Simulation summary

At the r2SCAN meta-GGA level, cleavage through a sheet of Cr on Rh sites in the (111) plane of Rh [Fm-3m] (4.0 Cr per nm² or 1 per 4 primitive cells of the plane, neutral cell, cut between atomic planes 2.19 Å apart) (remark: this method missed its lab check; r2SCAN probably overstates the clean faces' magnetism) shows a change in the relaxed work of separation per Cr atom (its segregation energy from the crystal to the new surface, negative if it embrittles) of 0.08 eV and a relative change in the relaxed work of separation (from the pure crystal's) of 1.1 %.
According to RPBE on r²SCAN+rVV10 geometries, Hf single atom on a free-standing 1H-WSe2 monolayer with a single O-for-Se substitution in the top Se layer (remark: not checked against measurements; the top is a crossing of two electronic states; a trap on the path costs more to leave; from below, a trap on the path costs more to leave; the highest hop lies on one face, not in the crossing) has a barrier to pass through the sheet from where it lands (from above) of 1.92 eV and a barrier to pass through the sheet from where it lands (from below) of 0.23 eV.
At the HSE06 ΔSCF level, an O atom (bonded to 3 Al at 1.75 to 1.82 Å; 3.5 Å from the defect's centre; 3.4 Å into the amorphous Al2O3 from the interface) at an O vacancy with added 2 H (charge +2; 0.4 Å into the amorphous Al2O3 from the interface) in a stack of non-crystalline Al2O3 layer over a non-crystalline SiO2 underlayer (remark: atoms' shifts narrowly missed their lab check; one small model of the interface; includes a wider rearrangement of the stack) shows a core-level O 1s binding-energy shift (relative to the mean line inside the amorphous Al2O3 without the defect) of 1.93 eV.
At the HSE06 hybrid DFT level, a N(O)-Cl(O) pair in α-aluminium oxide (charge +1, spin 1/2, about C1 symmetry, nucleus: Al with 5 O at 1.87 to 1.99 Å and 1 N at 1.93 Å, 1.93 Å from the atom with the most spin) (remark: the isotropic part lacks core polarization) shows a principal ²⁷Al hyperfine value (smallest in size) of -16.3 MHz, a principal ²⁷Al hyperfine value (middle in size) of -20.0 MHz and a principal ²⁷Al hyperfine value (largest in size) of -20.3 MHz.
According to HSE06 ΔSCF on r²SCAN geometries, a Ga atom (with a share of the trapped electrons; neighbours O at 1.85, 1.90 and 2.00 Å; nearest metal In at 2.61 Å; 2.61 Å from the defect) at interstitial H (charge -1; as a hydroxyl; nearest metals Ga at 2.3 Å, Ga at 2.4 Å, Ga at 2.6 Å, Ga at 2.7 Å and Ga at 2.8 Å) in amorphous In-Ga-Zn-O (In:Ga:Zn = 1:4:1) (remark: not checked against measurements; a learned potential made the glass; metals trap two of the electrons, and in HSE06 such forms are almost never as stable as charge +1; includes a lasting rearrangement of the glass; without the cell's charged background, about 0.2 eV higher per unit of positive charge) has a core-level Ga 2p binding-energy shift (relative to its element's mean in the defect-free film) of -0.47 eV.
According to rev-vdW-DF2, decomposition of adsorbed Ti(CH2)Cl3 to adsorbed TiCl3 and adsorbed CH2 on Si/Ti-terminated Ti5Si3(0001) (remark: this method missed its lab check; the program warned about an electronic state) has an activation barrier from the adsorbed reactant of 0.14 eV.
According to HISS, a Si dangling bond (backed by one Ge, one O and one Si) near the interface of HfO2/SiO2 on Si0.5Ge0.5(001) strained to Si (0.7 Å into the Si0.5Ge0.5 from interface 1, the upper (001) face of Si0.5Ge0.5 against SiO2, total charge 0, reaction: Si• + NH3 → Si-NH2 + H) (remark: one path at one site in one model; the molecule starts bonded to another atom; the released atom ends up bonded, not free; not checked against measurements) has a reaction energy (final less initial state) of 1.45 eV.
According to HSE06 hybrid DFT, an O vacancy near the interface of SiO2 on the polar faces of 4H-SiC (model 3) (2.7 Å into the amorphous SiO2 from interface 1, the Si face, (0001), of 4H-SiC against SiO2, at a site bonded to 2 Si) (remark: one site in one model; this method missed its lab check; includes rebonding) has a mass-weighted displacement ΔQ between the charge states (+2/0) of 10.6 amu^½ Å.
According to rev-vdW-DF2, MoO2I2* dissociation to MoOI2* + O* on B/Mo(321) with 16.2 B atoms/nm² (1.11 nm² of surface per periodic cell) (remark: this method missed its lab check on clean surfaces' barriers; the saddle has no imaginary mode on a rigid slab; the surface itself rearranges; the search may have missed a lower arrangement of the layer) has an energy of the transition state relative to the gas-phase reactant of -2.81 eV and an energy of the transition state less that on the clean surface, both relative to the gas of 4.06 eV.
According to r²SCAN+rVV10, polar orthorhombic (Pca21) Hf0.25Zr0.75O2 with Ga on 6.25% of the cation sites and compensating vacancies on 1.56% of the O sites (stress-free, one quasi-random Zr23Hf7Ga2O63 cell, uniform polarization reversal with the polar and spacer layers swapping roles) (remark: this method missed its lab check; real films switch at far lower fields) has an intrinsic coercive field from the path's steepest slope (forward) of 6.3 MV/cm and an intrinsic coercive field from the path's steepest slope (backward) of 4.6 MV/cm.
At the r2SCAN meta-GGA level, a Zn atom (bonded to 4 O; 3.82 Å from the defect) at an O vacancy with one H 2.5 Å away (charge -1; as H on metal; the missing O was bonded to 1 In and 3 Zn; the metals nearest to the vacant site are In at 1.6 Å, Zn at 1.8 Å, Zn at 1.8 Å, Zn at 2.1 Å and In at 3.4 Å) in a-In-Zn-O (cation ratio In:Zn = 1:2) (remark: such values missed their lab check; a learned potential made the glass; it may ionize in a larger cell; metals trap two of the electrons, and in HSE06 such forms are almost never as stable as charge +1) shows a quadrupole coupling C_Q of ⁶⁷Zn of -20.2 MHz and a field-gradient asymmetry η of 0.33.
According to r2SCAN meta-GGA, an In atom (bonded to 5 O; to 6 O without the defect; 2.50 Å from the defect) at an O vacancy (charge 0; the missing O was bonded to 3 In; nearest metals In at 1.9 Å, In at 1.9 Å, In at 2.5 Å, In at 3.0 Å and Ga at 3.4 Å) in amorphous In-Ga-Zn-O (In:Ga:Zn = 3:2:1) (remark: not checked against measurements; a learned potential made the glass; with the core hole its sign may differ) has an initial-state In 1s binding-energy shift (relative to its element's mean in the defect-free film) of -0.06 eV and an initial-state In 1s binding-energy shift (relative to the same atom without the defect) of 0.40 eV.